When a sheet of GeSb2Te4 (bilayer, 180° twist, Te on top of Te) is calculated with rev-vdW-DF2 (remark: doubtful), the conduction band minimum below the vacuum level is 4.4 eV.
When LiCuTa2O6 [R-3] (2 + 2 superlattice) is calculated with SevenNet-0+D3(BJ) (machine-learned potential), the volume is 11 Å3/atom.
When O3PbZr [P4mm, No. 99] is calculated with PBE, the average electron effective mass is 0.31 m_e.
When a sheet of I2Pb (bilayer, 180° twist, I above subsurface I) is calculated with MACE-MPA-0+D3(BJ) (machine-learned potential), the adhesion energy between the two layers is 0.184 J/m².
When a sheet of GeS4Sb2 (parallel-stacked bilayer with S directly above non-interfacial S) is calculated with rev-vdW-DF2, the lattice constant a is 3.851 Å, the average nearest-neighbor distance is 2.658 Å, the height difference Δz between the highest and lowest atoms is 22.74 Å and the distance between the centres of the two layers is 12.72 Å.
We ran PBEsol on ordered Sn0.5Ge0.5S0.5Te0.5 [P4mm, No. 99] and found that its density is 5.594 g/cm³, its average nearest-neighbor distance is 2.673 Å, its lattice constant a is 4.112 Å, its c-axis length is 6.162 Å and its mean S NN distance is 2.418 Å.
When ordered HgTe0.5Se0.5 [P3m1, No. 156] ((2+2) SL) is calculated with r2SCAN, the volume is 33 Å3/atom.
We ran rev-vdW-DF2 on a sheet of MoTe2 (double layer, interlayer rotation 180°, Te at the Mo top site) and found that its theoretical minimum direct band gap is 1.055 eV.
Experimentally, SiV3 (Pm-3n) has a formation enthalpy of -0.4 eV/atom (298 K). When cubic SiV3 is calculated with LDA (remark: doubtful: it includes the strain energy of another functional's geometry), the enthalpy of formation is -0.5 eV/atom.
When As3Ga2In4Sb3 [P-4m2, No. 115] ((1+1) SL) is calculated with r2SCAN, the enthalpy of formation is -0.3 eV/atom.
When Ge4NbTi2Zr [P2/m, No. 10] ((2+2) SL) is calculated with PBEsol, the volume is 17 Å3/atom.
When a sheet of CdCl2 is calculated with MS2, the conduction band minimum below the vacuum level is 3.8 eV.